Simulation summary

VASP (PBEsol) predicts that GaAs:Mg,Te ([Mg] = 10^19 cm⁻³, [Te] = 10^18.2 cm⁻³) grown at 600 °C with anion share 0.55 (remark: in holes, at the solubility limit) has a log₁₀(doping limit/cm⁻³) of 17.88.